formula; case; functional; remark; E(+4/+3) − EV, with EV of amorphous InGaZnO4 [eV]; E(+3/+2) − EV, with EV of amorphous InGaZnO4 [eV]
defect complex of an oxygen vacancy and an added selenium atom near the a-SiO2/a-InGaZnO4 heterointerface; 0.8 Å into the a-InGaZnO4 from interface 1; TASK; "one site in one model; the glass itself may hold the carrier; includes a wider rearrangement of the stack; the same calculation in HSE06 missed its lab check"; 0.61; 0.74